Calculations on a Se vacancy near the interface of h-BN on monolayer WSe2 (distance 1.6 Å from interface 2 into the WSe2 monolayer, site bonded to 3 W atoms) with HSE06+D3(BJ) (remark: one site in one model; not converged with the cell's size; this method missed its lab check) yield a vertical level above valence band of monolayer WSe2 (charge 0 to -1) of 1.41 eV, a relaxation energy after the vertical transition from charge 0 to -1 of 0.15 eV, a vertical level above valence band of monolayer WSe2 (charge -1 to 0) of 1.12 eV, a relaxation energy after the vertical transition from charge -1 to 0 of 0.14 eV and a configuration coordinate displacement ΔQ for the 0/-1 transition of 7.8 amu^½ Å.